{"formula": "unsupported 8-cation-layer (111) slab cleaved from ferroelectric o-HfO2 (Pca21)", "case": "polar axis c, bare", "xc": "one-shot HSE06 on r²SCAN+rVV10 orbitals and geometries", "remark": "this method missed its lab check; the k-mesh can miss a band edge", "ionization energy (IE) from the bulk VBM at the face with positive polarization charge [eV]": 6.33, "ionisation energy from the bulk band edge (polarisation's negative face) [eV]": 10.00}
{"formula": "dissociative (e,2e) ionization of gas-phase Ru(PH3) to Ru⁺ and neutral PH3", "xc": "CCSD(T)//ωB97X-D3(BJ)", "remark": "not checked against measurements; a species has a lower, rearranged form; an atom's spin-orbit lowering may be too small", "0 K thermochemical limit for the reaction [eV]": 8.36}